First-principles data

Calculations on Pd1 Sn1 Y1 (P-62m, hexagonal) with DFT (r2SCAN) yield an atomic volume of 22 Å³ per atom.

With DFT (r2SCAN), we obtain for As1 Ge3 P2 Rh1 (Cm, monoclinic) an atomic volume of 18 Å³ per atom.